First-principles data

rev-vdW-DF2 gives the (010) facet of C4HfNbTi2 (space group #8) (7.8-Å-thick slab) an E_vac − E_F of 4.08 eV.
DFT (LDA) gives the (010) surface of Pb5Se4Te (space group Immm) (9.3 Å film) an ionization energy of 4.76 eV.
DFT (LDA) gives the (101) facet of N2OZr2 (space group #139) (11.3-Å-thick slab) (remark: doubtful: it includes the strain energy of another functional's geometry) a surface energy γ of 1.17 J m-2.
r2SCAN+D3(BJ)-ATM gives a neutral missing Mg atom (site 2 of 2) in ordered Mg0.375Cd0.5Zn0.125O (space group #25) (pure-element reservoirs, 32-atom supercell) (remark: doubtful: it includes the strain energy of another functional's geometry) a defect formation energy of 7.89 eV.